DFT results

8H-silicon carbide ((10$\bar{1}$0) plane strained biaxially by +3%, remaining dimensions unchanged) was studied in PBEsol (remark: doubtful), where its energy relative to the unstrained cell equals 31.37 meV/atom.
Hf$_{3}$Sn$_{4}$GeN$_{8}$ (Pm) ((100) plane strained biaxially by -0.5%) was studied in PET-OMat-S (machine-learned potential), where its energy relative to the unstrained cell equals 0.298 meV/atom and its mean in-plane stress, positive in tension equals -0.587 GPa.
Within SCAN, B1 cadmium selenide (+3.6% uniaxial strain parallel to [111]) is found to have an energy relative to the unstrained cell of 7.653 meV/atom and a uniaxial stress, positive in tension of 3.107 GPa.
Na$_{2}$Sb$_{2}$TeSe$_{3}$ (Pm) ((001) plane strained biaxially by -1%) was studied in PBE+D3(BJ), where its energy relative to the unstrained cell equals 1.285 meV/atom and its mean in-plane stress, positive in tension equals -0.753 GPa.
Within r2SCAN+D3(BJ), ZnSn$_{5}$O$_{6}$ (Pmm2) (-1% uniaxial strain parallel to [010]) is found to have an energy relative to the unstrained cell of 0.172 meV/atom and a uniaxial stress, positive in tension of -0.280 GPa.
Within PBEsol, SnCu$_{3}$ (P6$_{3}$/mmc) (+1.5% uniaxial strain parallel to [1$\bar{1}$00]) (remark: doubtful: the k-mesh, or the interpolation on it, may be too coarse) is found to have an energy relative to the unstrained cell of 0.481 meV/atom.
Within LDA, barium metaplumbate (BaPbO$_{3}$) (Imma) (-1% uniaxial strain parallel to [100]) is found to have an energy relative to the unstrained cell of 0.863 meV/atom and a uniaxial stress, positive in tension of -1.658 GPa.
ordered CoGe$_{0.25}$Si$_{0.75}$ (R3) (ε = +2% along [11$\bar{2}$0], all other strain components zero) was studied in PBE, where its energy relative to the unstrained cell equals 4.338 meV/atom and its uniaxial stress, positive in tension equals 6.316 GPa.
cadmium oxide (CdO) (Fm$\bar{3}$m) (ε = +1.6% along [110], all other strain components zero) was studied in PET-OMat-S (machine-learned potential), where its energy relative to the unstrained cell equals 1.933 meV/atom and its uniaxial stress, positive in tension equals 2.783 GPa.
AlGaInP$_{3}$ (Cm) ((100) plane strained biaxially by +0.75%) was studied in PET-OMat-S (machine-learned potential), where its energy relative to the unstrained cell equals 1.216 meV/atom and its mean in-plane stress, positive in tension equals 1.133 GPa.
Within PET-OMat-S (machine-learned potential), a 2D sheet of germanium monosulfide (GeS) (strained +0.5% along both in-plane axes) is found to have an energy relative to the unstrained cell of 0.276 meV/atom and a mean in-plane stress, positive in tension of 0.212 N/m.
columbite titanium dioxide (-0.8% uniaxial strain parallel to [001]) was studied in MACE-MPA-0 (machine-learned potential), where its energy relative to the unstrained cell equals 0.510 meV/atom and its uniaxial stress, positive in tension equals -1.932 GPa.
Within SevenNet-l3i5 (machine-learned potential), SnSi$_{5}$C$_{6}$ (P3m1) (ε = +3% along [11$\bar{2}$0], all other strain components zero) is found to have an energy relative to the unstrained cell of 11.78 meV/atom and a uniaxial stress, positive in tension of 10.85 GPa.
RuPt (P4/mmm) (+1.6% biaxial strain in the (001) plane) was studied in LDA (remark: doubtful), where its energy relative to the unstrained cell equals 10.24 meV/atom.
Cu$_{3}$TeS$_{3}$Cl (R3m) (under +1.5% shear between [1$\bar{1}$00] and [11$\bar{2}$0]) was studied in PET-OMat-S (machine-learned potential), where its energy relative to the unstrained cell equals 0.360 meV/atom and its shear stress equals 0.381 GPa.
FeZr$_{2}$ (I4/mcm) (under +2.25% shear between [001] and [110]) was studied in PET-OMat-S (machine-learned potential), where its energy relative to the unstrained cell equals 0.551 meV/atom and its shear stress equals 0.399 GPa.
zinc silicon nitride (ZnSiN$_{2}$) (R3m) ((10$\bar{1}$0) plane strained biaxially by +3%) was studied in r2SCAN+rVV10, where its energy relative to the unstrained cell equals 20.81 meV/atom and its mean in-plane stress, positive in tension equals 10.17 GPa.
Pb$_{6}$OTe$_{5}$ (C2/m) ((001) plane strained biaxially by +2.4%, remaining dimensions unchanged) was studied in GFN1-xTB (tight binding), where its energy relative to the unstrained cell equals 23.03 meV/atom and its mean in-plane stress, positive in tension equals 5.387 GPa.
GeSi3 (P-4m2) (+2.4% biaxial strain in the (100) plane) was studied in PET-OMAD-S (machine-learned potential), where its energy relative to the unstrained cell equals 12.58 meV/atom and its mean in-plane stress, positive in tension equals 3.993 GPa.
Within PET-OMAD-S (machine-learned potential), MoNbTa$_{2}$P$_{4}$ (P3m1) ((0001) plane strained biaxially by +3%) is found to have an energy relative to the unstrained cell of 18.88 meV/atom and a mean in-plane stress, positive in tension of 6.497 GPa.
Within PET-MAD-S 1.6 (machine-learned potential), InCuAu (Cmcm) ((001) plane strained biaxially by +2%) is found to have an energy relative to the unstrained cell of 4.701 meV/atom and a mean in-plane stress, positive in tension of 2.120 GPa.
Within EAM (force field), AuPdCoFe (Pmmm) (under +1.5% shear between [001] and [100]) is found to have an energy relative to the unstrained cell of 0.716 meV/atom and a shear stress of 1.120 GPa.
Within SevenNet-l3i5+D3(BJ) (machine-learned potential), HfTiO4 (P21/c) (+4.5% shear strain between [001] and [010]) is found to have an energy relative to the unstrained cell of 12.97 meV/atom and a shear stress of 8.002 GPa.
Within r2SCAN, tetragonal perovskite potassium niobate (-1.5% uniaxial strain parallel to [110]) is found to have an energy relative to the unstrained cell of 2.392 meV/atom and a uniaxial stress, positive in tension of -3.913 GPa.